Computed values

gaseous SiH2=NH, name: silanimine
functional: B2GP-PLYP-D3(BJ)//ωB97X-D3(BJ)
remark: not checked against measurements
negative-ion vertical detachment energy: 1.05 eV

gaseous OsF4, name: osmium tetrafluoride
functional: CCSD(T)//ωB97X-D3(BJ)
remark: not checked against measurements
negative-ion vertical detachment energy: 4.19 eV

gaseous CF3C≡CH, name: 3,3,3-trifluoropropyne
functional: B2GP-PLYP-D3(BJ)//ωB97X-D3(BJ)
remark: not checked against measurements; the ion is at best metastable
negative-ion vertical detachment energy: 1.21 eV

gaseous CH2I2, name: diiodomethane
functional: B2GP-PLYP-D3(BJ)//ωB97X-D3(BJ)
remark: not checked against measurements; not a one-electron transition, so may not be a spectrum's first strong band
VDE (fragmented anion, loosely held together): 3.21 eV

gaseous WHCl5, name: pentachlorohydridotungsten
functional: ωB97M-V//ωB97X-D3(BJ)
remark: not checked against measurements; far from the other functionals
negative-ion vertical detachment energy: 4.23 eV

gaseous Sb(NMe2), name: (dimethylamido)antimony
functional: PBE0-D3(BJ)//ωB97X-D3(BJ)
remark: not checked against measurements
negative-ion vertical detachment energy: 1.03 eV

gaseous Co(O)H2, name: dihydridooxocobalt
functional: ωB97M-V//ωB97X-D3(BJ)
remark: not checked against measurements; the double hybrid and the other functionals disagree; a ground state's spin is unsure
negative-ion vertical detachment energy: 2.46 eV

gaseous SiFCl3, name: trichlorofluorosilane
functional: r²SCAN-D4//ωB97X-D3(BJ)
remark: not checked against measurements
negative-ion vertical detachment energy: 2.86 eV

gaseous ZnEt2(NH3), name: amminediethylzinc
functional: r²SCAN-D4//ωB97X-D3(BJ)
remark: not checked against measurements; more diffuse functions might bind the anion more; the ion is at best metastable
VDE (fragmented anion, loosely held together): 0.35 eV

gaseous Ru(PH3), name: (phosphine)ruthenium
functional: B2GP-PLYP-D3(BJ)//ωB97X-D3(BJ)
remark: not checked against measurements; a ground state's spin is unsure
negative-ion vertical detachment energy: 0.57 eV

gaseous Ti(NEtMe), name: (ethylmethylamido)titanium
functional: ωB97M-V//ωB97X-D3(BJ)
remark: not checked against measurements
negative-ion vertical detachment energy: 0.80 eV

gaseous AlCl3(NHMe2), name: trichloro(dimethylamine)aluminium
functional: CCSD(T)//ωB97X-D3(BJ)
remark: not checked against measurements; the ion is at best metastable
negative-ion vertical detachment energy: 1.51 eV

gaseous MnCp2, name: bis(cyclopentadienyl)manganese
functional: ωB97M-V//ωB97X-D3(BJ)
remark: not checked against measurements
negative-ion vertical detachment energy: 0.48 eV

gaseous HfF2(NMe2)2, name: bis(dimethylamido)difluorohafnium
functional: r²SCAN-D4//ωB97X-D3(BJ)
remark: not checked against measurements; the ion is at best metastable
negative-ion vertical detachment energy: 1.23 eV

gaseous MnMe(CO), name: carbonyl(methyl)manganese
functional: ωB97M-V//ωB97X-D3(BJ)
remark: not checked against measurements; spin-contaminated
negative-ion vertical detachment energy: 0.81 eV

gaseous GeH3I, name: iodogermane
functional: ωB97M-V//ωB97X-D3(BJ)
remark: not checked against measurements; probably a little low, as the bonds to iodine come out too short
negative-ion vertical detachment energy: 2.15 eV